DFT results

compound & space group & system & method & remark & result & lab value \\
\hline
CdWN2 & P63/mmc & - & r²SCAN & without scattering by electrons; metallic, and in good metals electrons carry most of the heat; the lattice part leaves out scattering by electrons, so may be too high & aa component of the lattice thermal conductivity tensor at 300 K (BTE with r2SCAN force constants) 63.39 W/m·K; lattice contribution to the thermal conductivity along b at 300 K (Boltzmann transport, r2SCAN meta-GGA) 63.39 W/m·K; c-axis κ_lat at 300 K from first-principles Boltzmann transport (r²SCAN) 22.72 W/m·K; directionally averaged lattice thermal conductivity κ_l at 300 K for a monoisotopic composition (Peierls–Boltzmann equation, r2SCAN) 54.15 W/m·K; κ_L along the highest-κ direction at 300 K (r2SCAN, BTE) 63.39 W/m·K & - \\
K2VS2F & P-3m1 & - & r2SCAN+rVV10 & the magnetic order is undecided & highest magnetic moment on any atom 1.79 μB; μ_0M_s 0.00 T; energetic preference for ferromagnetism over the lowest-lying alternative ordering 0.0 meV per magnetic atom & - \\
Na₂ZnO₂ & P2₁/c & - & r²SCAN & - & magnetic moment per atom 0.00 μB per atom & - \\
CaLa₂Cu₆ & P6/mmm & - & r²SCAN & - & magnetic moment per atom 0.00 μB per atom & - \\
Nb2MnFe3 & P63/mmc & - & r²SCAN & - & mean atomic volume 13.8 Å^3/atom & - \\
Nd₂N(0001) slab & R3̄m & - & r2SCAN+rVV10 & - & E_surf 0.93 J/m^2 & - \\
InAl2P3 & Cc & - & HSE06 & - & theoretical minimum direct band gap 2.51 eV; mass per unit volume 3.29 g cm⁻³; decomposition energy (negative if stable) 5 meV per atom & - \\
AgZnInTe₃ & I4̄2d & temperature: 300 & Boltzmann equation in PBEsol & - & average lattice thermal conductivity at 300 K from the Boltzmann transport equation (PBEsol) 2.69 W/m·K; phonon thermal conductivity κ_ph in the direction where it is lowest, from the Boltzmann equation with the PBEsol functional at 300 K 2.41 W/m·K; max/min anisotropy ratio of κ_lat at 300 K from Boltzmann transport calculations using the PBEsol functional 1.17; average phonon linewidth-to-frequency ratio at 300 K from the Boltzmann transport equation with PBEsol 2.23 %; relative contribution of phonon coherences to the lattice thermal conductivity at 300 K (BTE, PBEsol) 6.21 % & - \\
In₄As₃Se & I4̄2m & - & r2SCAN+rVV10 & - & theoretical E_g 0.00 eV & - \\
Y2Ir2Sn & Immm & - & r2SCAN+rVV10 & - & degree of current spin polarization (negative when minority-spin dominated) 0.00 %; rms group velocity of electrons at the Fermi energy 4.81 10⁵ m/s; minimum plasma energy ħω_p over all directions 3.15 eV; bulk resistivity times mean free path, ρ_0λ 16.5 10⁻¹⁶ Ω m²; minimum ρλ over the transport axes 11.4 10⁻¹⁶ Ω m²; worst-axis ρλ product 29.5 10⁻¹⁶ Ω m² & - \\
Sr3Ge2O7 & P21/c & - & r2SCAN+rVV10 & - & shear modulus 36 GPa; Young's modulus of elasticity 94 GPa & - \\
MnMoN₂(112) slab & Pbcm & - & r²SCAN & perhaps lowered by a distortion & E_surf 2.34 J/m^2 & - \\
Sc₄FeAl₃(110) slab & P4/mmm & - & r²SCAN & - & work function 3.81 eV & - \\
pyroxene CaZnGe₂O₆ & - & - & Boltzmann equation in r2SCAN & - & wave-like tunneling fraction of the lattice thermal conductivity at 300 K from the Boltzmann transport equation with r2SCAN 12.93 %; κ_ph anisotropy ratio (max/min, 300 K, r2SCAN-BTE) 1.78; 300 K lattice thermal conductivity (LTC) in the lowest-κ direction from r2SCAN Boltzmann transport calculations 3.14 W/m·K; average frequency-normalised phonon linewidth at 300 K (Boltzmann transport, r2SCAN) 2.44 %; r2SCAN direction-averaged lattice thermal conductivity κ_L at 300 K 4.16 W/m·K & - \\
CaMoO₃ & Pnma & - & r²SCAN & - & mass per unit volume 5.16 g cm⁻³; decomposition energy (negative if stable) 35 meV per atom; cohesive energy of the solid 5.86 eV atom⁻¹; DOS(E_F) 0.25 per eV per atom & density 5.171 g/cm³ (perovskite type, X-ray cell volume) \\
niter (KNO₃) & - & - & HSE06+D3 & - & magnetic moment per atom 0.00 μB per atom & - \\
ordered Mg₀.₄Cd₀.₂Zn₀.₄S & I4̄m2 & - & r²SCAN & - & aa component of the lattice thermal conductivity tensor at 300 K (BTE with r2SCAN force constants) 10.82 W/m·K; lattice contribution to the thermal conductivity along b at 300 K (Boltzmann transport, r2SCAN meta-GGA) 10.82 W/m·K; c-axis κ_lat at 300 K from first-principles Boltzmann transport (r²SCAN) 6.32 W/m·K; phonon mean free path at 50% cumulative lattice thermal conductivity at 300 K (BTE, r2SCAN) 94.3 nm; directionally averaged lattice thermal conductivity κ_l at 300 K for a monoisotopic composition (Peierls–Boltzmann equation, r2SCAN) 9.64 W/m·K; 4ph scattering rate Γ_4ph normalised by the total rate for heat-carrying modes at 300 K (BTE with r2SCAN force constants) 12.0 % & - \\
CuAlGeSe₄ & I4̄ & - & r2SCAN+rVV10 with independent particles and HSE06's gap & - & difference in optical absorption threshold between polarizations 0.16 eV; ε_∞ (IPA) 7.75; photovoltaic efficiency limit for an absorber thickness of 500 nm 17.6 %; α at λ = 589 nm 0.00 per μm & - \\
BeCdSi₂Sb₄(100) slab & I4̄ & - & r²SCAN & - & E_surf 0.51 J/m^2 & - \\
ScRhH₃ & Pm3̄m & - & r²SCAN & - & mass per unit volume 5.75 g cm⁻³; decomposition energy (negative if stable) 105 meV per atom; cohesive energy of the solid 3.81 eV atom⁻¹; DOS(E_F) 0.42 per eV per atom & - \\
Cu₃NiO₆ & Cmmm & - & r²SCAN & the magnetic order is undecided & magnetic moment per atom 0.22 μB per atom & - \\
SrGe(BO₃)₂ & R3̄ & - & MPB, on r2SCAN with the gap of HSE06 & - & minimum wavelength for anomalous GVD in a waveguide 569 nm & - \\
SrZnBr₄ & I4₁/a & - & r²SCAN & - & ΔH_f -1.72 eV atom⁻¹ & - \\
Zr₂TlC MAX phase & - & - & phonons alone in PBEsol, at 300 K & - & electron λ_mfp(300 K) 16.0 nm & - \\